Computed values

[r2SCAN+rVV10 with HSE06 band edges] tetragonal Ga₂Te₅(121)/monoclinic GaTe(20-1) heterointerface: valence-band edge of Ga₂Te₅ above that of GaTe = -0.58 eV, conduction-band edge of Ga₂Te₅ above that of GaTe = -0.74 eV
[r2SCAN+rVV10] cubic AlAs(100)/B3 BeTe(100) heterointerface, coincidence cell 2: valence-band edge of AlAs above that of BeTe = -0.68 eV